First-principles data

Calculations on PdI4Br in Amm2 with r2SCAN+rVV10 yield a N(E_F) including spin-orbit coupling of 0.65 per eV per atom.
With r²SCAN, we obtain for Y2Pd2Bi in P4/mbm a ⟨q_Bader⟩(Y) of 1.70 e, a ⟨q_Bader⟩(Pd) of -1.33 e and a ⟨q_Bader⟩(Bi) of -0.73 e.
Calculations on C18H12CuN6S4 in P-1 with r2SCAN+rVV10 yield an effective electron mass at 6° to the c direction of 11 m_e and an effective mass of electrons at an angle of 11° to the crystallographic a axis of 20 m_e.
With r²SCAN, we obtain for LiCe2N3 in Immm a minimum Li–N interatomic distance of 2.23 Å and a minimum Ce–N interatomic distance of 2.30 Å.
With r²SCAN, we obtain for CaEu2TaO6 in P2_1/c a N(E_F) including spin-orbit coupling of 1.04 per eV per atom.
Calculations on the 121Sb Mössbauer spectrum of YVIr2Sb2 in Pmn21 with r²SCAN yield an average Mössbauer isomer shift (IS) referenced to InSb of 2.34 mm/s.
Calculations on Li4FeO(PO4)2 in C2/m with r2SCAN+U yield an electronic density of states at the Fermi level N(E_F) of 0.11 per eV per atom.
With r²SCAN, we obtain for Pd4SnSi3 in Pm a Pd 4d PDOS per atom integrated over occupied states of 9.2, a Pd 4d-band center vs. E_F (occupied states) of -4.35 eV, a Sn 5s PDOS per atom integrated over occupied states of 1.4, a Sn 5s-band center vs. E_F (occupied states) of -7.98 eV, a Sn 5p PDOS per atom integrated over occupied states of 2.6 and a Sn 5p-band center vs. E_F (occupied states) of -4.06 eV.